DFT results

When the gas-phase reaction Rh(thd)(cod) + H2 → RhH(cod) + Hthd (cod: 1,5-cyclooctadiene, thd: 2,2,6,6-tetramethyl-3,5-heptanedionato) is calculated with transition-state theory on PBE0-D3(BJ) (remark: not checked against measurements; the saddle lies below the separated products; oxidative addition wasn't searched), the log10(k_obs/s⁻¹) under pseudo-first-order conditions, 100 Pa co-reactant, 200 °C is -6.8, the log10(k_obs/s⁻¹) under pseudo-first-order conditions, 100 Pa co-reactant, 300 °C is -4.9 and the log10(k_obs/s⁻¹) under pseudo-first-order conditions, 100 Pa co-reactant, 400 °C is -3.5. When the gas-phase reaction PdCp(allyl) + H2 → PdCpH + propene is calculated with transition-state theory on PBE0-D3(BJ) (remark: not checked against measurements; oxidative addition wasn't searched), the log10(k_obs/s⁻¹) under pseudo-first-order conditions, 100 Pa co-reactant, 200 °C is -8.9, the log10(k_obs/s⁻¹) under pseudo-first-order conditions, 100 Pa co-reactant, 300 °C is -6.6 and the log10(k_obs/s⁻¹) under pseudo-first-order conditions, 100 Pa co-reactant, 400 °C is -5.0. We ran transition-state theory on CCSD(T)//PBE0-D3(BJ) on the gas-phase reaction SiH2(NMe2)2 + NH3 → SiH2(NH2)(NMe2) + HNMe2 (remark: not checked against measurements; the barrier from the reactants' complex may be much higher) and found that its log10(k_obs/s⁻¹) under pseudo-first-order conditions, 100 Pa co-reactant, 200 °C is -10.6, its log10(k_obs/s⁻¹) under pseudo-first-order conditions, 100 Pa co-reactant, 300 °C is -8.4 and its log10(k_obs/s⁻¹) under pseudo-first-order conditions, 100 Pa co-reactant, 400 °C is -6.9. We ran transition-state theory on PBE0-D3(BJ) on the gas-phase reaction SiMe2(OMe)2 + NH3 → SiMe2(NH2)(OMe) + MeOH (remark: not checked against measurements; the barrier from the reactants' complex may be much higher) and found that its log10(k_obs/s⁻¹) under pseudo-first-order conditions, 100 Pa co-reactant, 200 °C is -11.2, its log10(k_obs/s⁻¹) under pseudo-first-order conditions, 100 Pa co-reactant, 300 °C is -8.8 and its log10(k_obs/s⁻¹) under pseudo-first-order conditions, 100 Pa co-reactant, 400 °C is -7.1. We ran transition-state theory on PBE0-D3(BJ) on the gas-phase reaction SiH4 + H2O → SiH3(OH) + H2 (remark: not checked against measurements; the barrier from the reactants' complex may be much higher) and found that its log10(k_obs/s⁻¹) under pseudo-first-order conditions, 100 Pa co-reactant, 200 °C is -12.1, its log10(k_obs/s⁻¹) under pseudo-first-order conditions, 100 Pa co-reactant, 300 °C is -9.3 and its log10(k_obs/s⁻¹) under pseudo-first-order conditions, 100 Pa co-reactant, 400 °C is -7.3. When the gas-phase reaction ZrCp(NMe2)3 + H2O → ZrCp(NMe2)2(OH) + HNMe2 is calculated with transition-state theory on ωB97M(2)//PBE0-D3(BJ) (remark: not checked against measurements; the reactants first form a complex; the barrier from the reactants' complex may be much higher), the log10(k_obs/s⁻¹) under pseudo-first-order conditions, 100 Pa co-reactant, 200 °C is 1.9, the log10(k_obs/s⁻¹) under pseudo-first-order conditions, 100 Pa co-reactant, 300 °C is 1.9 and the log10(k_obs/s⁻¹) under pseudo-first-order conditions, 100 Pa co-reactant, 400 °C is 1.9. We ran transition-state theory on PBE0-D3(BJ) on the gas-phase reaction Ru(tBu-amd)2(CO)2 + NH3 → Ru(NH2)(tBu-amd)(CO)2 + HtBu-amd (tBu-amd: N,N'-di-tert-butylacetamidinato) (remark: not checked against measurements; the saddle lies below the separated products; the barrier from the reactants' complex may be much higher) and found that its log10(k_obs/s⁻¹) under pseudo-first-order conditions, 100 Pa co-reactant, 200 °C is -5.5, its log10(k_obs/s⁻¹) under pseudo-first-order conditions, 100 Pa co-reactant, 300 °C is -4.2 and its log10(k_obs/s⁻¹) under pseudo-first-order conditions, 100 Pa co-reactant, 400 °C is -3.3. When the gas-phase reaction Co(iPr-amd)2 + HF → CoF(iPr-amd) + HiPr-amd (iPr-amd: N,N'-diisopropylacetamidinato) is calculated with transition-state theory on r²SCAN-D4//PBE0-D3(BJ) (remark: not checked against measurements; the saddle lies below the separated products; the reactants first form a complex; the barrier from the reactants' complex may be much higher), the log10(k_obs/s⁻¹) under pseudo-first-order conditions, 100 Pa co-reactant, 300 °C is 6.2 and the log10(k_obs/s⁻¹) under pseudo-first-order conditions, 100 Pa co-reactant, 400 °C is 5.6.